Calculated properties

Formula & Space group & Case & Functional & Remark & Result \\
\hline
Zn4Se3S & P-43m & - & r²SCAN & - & band gap's slope at 300 K (by vibrations at a fixed lattice) -0.34 meV/K; band gap's zero point shift (by vibrations at a fixed lattice) -70 meV; band gap's shift at 300 K (by vibrations at a fixed lattice) -141 meV \\
Na$_{2}$SiO$_{3}$ & Cmc2$_{1}$, orthorhombic & at 600 kelvin & r²SCAN & - & median free path (heat carriers) 8.2 nm; median speed (heat carriers) 3.5 km/s; median lifetime (heat carriers) 1.9 ps \\
Ga4SnSb2Te & I-42m & - & HSE06 + spin-orbit coupling & - & undoped conductivity over relaxation time (a, 600 K) 0.0056 ×10¹⁸ per Ω m s; undoped conductivity over relaxation time (a, 900 K) 0.094 ×10¹⁸ per Ω m s; undoped conductivity over relaxation time (c, 600 K) 0.0057 ×10¹⁸ per Ω m s; undoped conductivity over relaxation time (c, 900 K) 0.093 ×10¹⁸ per Ω m s \\
PtSO4 & P42/m & at 300 K & r²SCAN & - & lattice thermal conductivity (a) 18 W/(m K); lattice thermal conductivity (b) 18 W/(m K); lattice thermal conductivity (c) 26 W/(m K) \\
CoSn$_{2}$ & I4/mcm, tetragonal & Sn 3d core-level photoemission, reference: white tin, in space group 141 & r²SCAN & - & binding energy from the Fermi level 485.17 eV; binding energy shift 0.27 eV; initial state part of the shift 0.09 eV; screening part of the shift 0.19 eV \\
K$_{3}$LiIrO$_{4}$ & C2/c, monoclinic & - & r²SCAN & - & highest phonon frequency 716 cm-1; mean phonon frequency 285 cm-1; Debye temperature of the mean phonon frequency 547 K; widest phonon gap 48 cm-1; zero point energy 53.0 meV/atom; isochoric specific heat at 298 K 0.486 J/(g K) \\
BaTi4(PO4)6 & R-3 & electrons & HSE06 + spin-orbit coupling & The electrons are so heavy that they may hop rather than move in bands, which the calculation assumes & Seebeck coefficient at 300 K (doping 1e+18 per cm³) -772 μV/K; Seebeck coefficient at 300 K (doping 1e+19 per cm³) -573 μV/K; Seebeck coefficient at 300 K (doping 1e+20 per cm³) -375 μV/K; Seebeck coefficient at 300 K (doping 1e+21 per cm³) -181 μV/K \\
tetradymite-type Bi2Te2Se & R-3m & - & r2SCAN+rVV10 and r2SCAN & - & mean longitudinal polar phonon 16 meV \\